According to DFT-HSE06, the point defect Va_W⁰ (site 2 of 2) in VW₄Si₁₀ (Fmmm, No. 69) (45-atom supercell, referenced to the pure elements) (remark: doubtful: it includes the strain energy of another functional's geometry) has a ΔEf of 4.04 eV.
According to DFT-PBEsol, the TiCo₂Al (100) surface (Imm2, No. 44) (9.2 Å slab) (remark: doubtful: a missing or small moment may come from starting with too little spin, or none) has a mean density of states in a window of roughly ±0.2 eV centred on EF of 0.986 states/eV per atom.
According to DFT-PBEsol, La₂CoAg (P2₁/m, No. 11) has a volume per atom of 24.1 Å3/atom.
According to vdW-DF3-opt1, the point defect v_Ir⁰ in Ta₄Mo₃Ir (Pmmm, No. 47) (32-atom supercell) has a mean density of states in a window of roughly ±0.4 eV centred on EF of 0.622 states/eV per atom.
At the DFT-HSE06 level, the point defect Va_N⁰ (next to 5 Mo and 1 V) in Ti₂VMo₅N₄ (Pmm2, No. 25) (24-atom supercell, referenced to the pure elements) (remark: doubtful: it includes the strain energy of another functional's geometry) shows a ΔEf of 1.19 eV.
According to DFT-HSE06, ZrWO₄ (I4₁/amd, No. 141) has a mean density of states in a window of roughly ±0.4 eV centred on EF of 0.301 states/eV per atom.
At the DFT-r2SCAN level, the ordered Cd₀.₈Zn₀.₂Se₀.₄Te₀.₆ (010) surface (Imm2, No. 44) (6.6 Å slab) shows an electron affinity (EA) of 3.83 eV.
At the DFT-r2SCAN level, the point defect Ru_V in scheelite-type YVO₄ (substituted fraction x = 1/4) shows a cell length a of 5.054 Å, a c-axis length of 11.15 Å, an average distance from the dopant site to its 4 nearest neighbors of 1.837 Å and a relative variation of the volume per atom of 0.540 %.
According to DFT-PBEsol, the point defect Ca_Mg in ordered SrMg₀.₅Zn₀.₅ (R3m, No. 160) (substituted fraction x = 1/7) has a substitutional energy of 0.69 eV.
At the DFT-r2SCAN level, the Cu₂SnP₂ (112̄0) surface (P3̄m1, No. 164) (5.7 Å slab) shows a surface energy of 0.83 J/m².
According to rVV10, Te substituting for Se (site 3 of 4) in SiSe2 (P21/c) (1 in 32) has a substitutional energy of 0.64 eV.
At the PBEsol+DMFT level, the point defect Pt_Ni in elpasolite Rb₂NaNiF₆ (substituted fraction x = 1/4) shows a largest lasting magnetic moment of any d shell in the paramagnetic regime of 2.860 μ_B and a highest instantaneous on-site magnetic moment of the d electrons of 2.882 μ_B.
According to PBEsol+DMFT, the Mn₂RuSn (110) surface (F4̄3m, No. 216) (8.6 Å slab) has a largest lasting magnetic moment of any d shell in the paramagnetic regime of 3.643 μ_B and a highest instantaneous on-site magnetic moment of the d electrons of 3.787 μ_B.
According to DFT-PBEsol, UScS₃ (Cmcm, No. 63) has a mean density of states in a window of roughly ±0.4 eV centred on EF of 1.307 states/eV per atom, a spin polarization near EF of 81.81 % and a largest local spin magnetic moment μ_spin of 2.027 μ_B.
According to revM06, Sn₃Ge₄Si₅ (Pm, No. 6) has a theoretical largest spacing between adjacent energy levels near the Fermi level of 1.630 eV and a theoretical occupied-unoccupied gap of 1.630 eV.
At the optB86b-vdW level, the SrCuPtGe₂ (100) surface (I4̄m2, No. 119) (12.9 Å slab) shows a work function φ of 3.91 eV.